Simulation summary

- Zn3TeS2 (space group Cc): HSE06 theoretical E_gap 2.50 eV
- Ba₅Bi₂O₂ (space group P4/mmm, No. 123): r2SCAN+rVV10 net spin moment 0.00 μB/atom
- Ti₄SnSb (space group I4mm, No. 107): r2SCAN+DMFT at 600 K with a fixed double counting magnetic-ion character at the poorer band edge in DMFT, set to 0 if gapless or if a wide band determines the gap 0.00 %
- sulvanite Cu₃VS₄: r2SCANh net spin moment 0.00 μB/atom